First-principles data

formula; space group; case; theory; remark; result; expt.
zinc bismuth fluoride ZnBi2F8; C2/m; -; WC; -; hole eff. mass (directional harmonic avg.) 1.528 mₑ; -
barium silver bismuth arsenide BaAg2BiAs; P4/nmm; (1 0 0) facet, 7.0 Å slab; hybrid DFT (HSE06); doubtful; DOS within ~0.2 eV of EF 0.383 states/eV per atom; -
alpha-TeO2; P4_12_12; ruthenium dopant on a tellurium site, 1 in every 8 substituted; hybrid DFT (HSE06); -; substitution energy 1.35 eV; -
Tl4ZnHgSn2S8; P2; -; hybrid DFT (HSE06); -; "average distance d_avg from Hg to the 2 nearest atoms 2.443 Å; average distance d_avg from Zn to the 2 nearest atoms 2.363 Å"; -
Au5Sn; R32; W substituting for Au (next to 9 Au and 3 Sn), 1 in 20; optB88-vdW; -; DOS within ~0.4 eV of EF 0.386 states/eV per atom; -
SrMg6La5; Immm; -; DFT-PBEsol; -; atomic volume 30.6 Å³ per atom; -
cadmium telluride CdTe; Pnma; (0 0 1) facet, 7.7 Å slab; hybrid DFT (HSE06); doubtful: the cells may differ in a second way, such as a distortion that only some of them made, so their differences needn't come from the stated change; computed lowest direct bandgap 2.216 eV; bulk CdTe (F-43m): band gap = 1.56 eV (bulk)
titanium niobium nickel silicide TiNbNi2Si4; P4mm; -; DFT (r2SCAN); -; DOS within ~0.4 eV of EF 0.630 states/eV per atom; -